Calculated properties

Q: What does MACE-MPA-0 (machine-learned potential) give for In₆AlGaAs₈ (indium aluminum gallium arsenide) [Amm2]?
A: The GH is 23.47 GPa, the E_Hill is 61.82 GPa, the VRH Poisson's ratio is 0.317, the hardness (Vickers, empirical estimate) is 3.544 GPa, the polycrystalline longitudinal elastic wave velocity vl is 4.137 km s⁻¹ and the polycrystalline shear wave velocity is 2.141 km s⁻¹.

Q: What does r2SCAN meta-GGA give for the Mn-Pd-Pt-Ni compound Mn₆PdPt₃Ni₄ [P1] (remark: not the ground state)?
A: The total magnetic moment per atom is 2.0 μ_B/atom.

Task: estimate the PBEsol+SOC result for the U-Ni-Zn-Sn compound U₂NiZnSn₂ [P6̄m2].
Answer: computed bandgap 0.0 eV

Task: estimate the r2SCAN+rVV10 result for LuPt₃Ge (lutetium platinum germanide) [P4mm].
Answer: volume 18 Å³/atom

Q: What does MACE-MPA-0+D3(BJ) (machine-learned potential) give for chalcopyrite AgGaS₂ [I4̄2d] (-0.8% biaxial strain in the (100) plane)?
A: The strain energy Es is 0.380 meV atom⁻¹ and the average in-plane stress (tensile positive) is -0.365 GPa.

Q: What does DFT (PBEsol) give for Li₆Sr₄TaNbN₈ [C2]?
A: The strong-absorption onset (α = 10 μm⁻¹) is 3.151 eV, the R(589 nm) is 20.85 %, the refractive index at a wavelength of 589 nm is 2.680, the optical constant k at λ = 589 nm is 0.000, the refractive index at a wavelength of 193 nm is 1.852 and the optical constant k at λ = 193 nm is 1.728.

Task: estimate the HSEsol result for the Nb-W compound Nb₇W [I4/mmm].
Answer: volume 17 Å³/atom

Task: estimate the LAK result for Cd2Sn2STe3 [P4mm].
Answer: density of states within about 0.2 eV of the Fermi energy 0.240 states/eV per atom

Q: What does evGW@r2SCAN give for ZrMoWO₈ (zirconium molybdenum tungsten oxide) [Cm] (at 12 GPa)?
A: The computed bandgap is 5.2 eV.

Task: estimate the r2SCAN meta-GGA result for TaNbN₂ (tantalum niobium nitride) [P3̄m1].
Answer: density of states within about 0.4 eV of the Fermi energy 0.268 states/eV per atom

Q: What does SevenNet-l3i5 (machine-learned potential) give for Rh3Co [Pm-3m] (+0.75% uniaxial strain along [110])?
A: The strain energy Es is 0.634 meV atom⁻¹ and the uniaxial stress (tension positive) is 1.990 GPa.

Q: What does r2SCAN meta-GGA give for the Co-Cu compound Co₂Cu [P2/m]?
A: The computed bandgap is 0.0 eV.

Task: estimate the GAM result for Sr₂CuZn₂Sb₃ (strontium copper zinc antimonide) [P6₃/mmc] (at 2 GPa).
Answer: volume 27 Å³/atom

Q: What does r2SCAN meta-GGA give for Sc₂Al₃BN₆ [R3] (+3% biaxial strain in the (0001) plane, other dimensions held)?
A: The computed bandgap is 3.1 eV.

Task: estimate the SCAN result for TlI-type SnS (+1.6% uniaxial strain along [010]).
Answer: strong-absorption onset (α = 10 μm⁻¹) 1.487 eV, R(589 nm) 49.39 %, refractive index at a wavelength of 589 nm 5.129, optical constant k at λ = 589 nm 1.724, refractive index at a wavelength of 193 nm 1.260 and optical constant k at λ = 193 nm 2.100
Experimentally, unstrained SnS (orthorhombic) has a refractive index of 3.6 (single crystal, infrared, extrapolated to zero wavelength, excluding lattice and free-carrier parts, infrared reflection).

Q: What does DFT (PBEsol) give for CuNbO₃ (copper niobium oxide) [C2/m] (+0.5% uniaxial strain along [001]) (remark: doubtful)?
A: The me* is 1.91 m₀.

Task: estimate the DFT (PBEsol) result for Pb₃Hg₂Te₅ (lead mercury telluride) [R3̄m].
Answer: density of states within about 0.2 eV of the Fermi energy 0.242 states/eV per atom

Task: estimate the r2SCAN meta-GGA result for Mg₄SSe₂Te [C222] (C222 order).
Answer: E_form -1.4 eV per atom

Q: What does DFT-LDA give for Pb4Cd2O4BrCl3 [P1] (+0.75% biaxial strain in the (010) plane)?
A: The hole effective mass mh* harmonically averaged over directions is 1.296 m₀.

Task: estimate the HSE06 hybrid DFT result for Ta2Cr [I4/mmm] (+1% uniaxial strain along [110], other dimensions held).
Answer: density of states within about 0.2 eV of the Fermi energy 0.847 states/eV per atom, avg. Fermi velocity vF 4.190 10⁵ m/s, strain energy Es 1.420 meV atom⁻¹ and uniaxial stress (tension positive) 2.787 GPa

Q: What does rVV10 give for PdSe₂ (palladium selenide) [P2₁/c] (-3% biaxial strain in the (010) plane)?
A: The a is 4.127 angstrom, the cell length b is 6.002 angstrom, the lattice constant c is 5.861 angstrom, the mass density is 6.719 g/cm3, the average nearest-neighbor distance is 2.463 angstrom and the distance from palladium to the closest atom in its first coordination shell is 2.486 angstrom.
Measurements on unstrained PdSe2 (distorted pyrite-type orthorhombic, Pbca) find a density of 6.77 g/cm³.

Task: estimate the optPBE-vdW result for the Ag-Pd-Al compound Ag₅PdAl [P1] (at 16 GPa).
Answer: computed bandgap 0.0 eV

Q: What does DFT-LDA give for post-perovskite Fe₂O₃?
A: The density of states within about 0.2 eV of the Fermi energy is 1.224 states/eV per atom, the spin polarization near the Fermi level is -47.51 % and the largest local magnetic moment (spin contribution) is 3.627 μB.
In experiments on Fe2O3 (hematite, R-3c), the ordered moment is 4.9 μB (for Fe, bulk).

Task: estimate the DFT (PBEsol) result for Hg₂CdSn₂S₅ (mercury cadmium tin sulfide) [R3m].
Answer: density of states within about 0.2 eV of the Fermi energy 0.190 states/eV per atom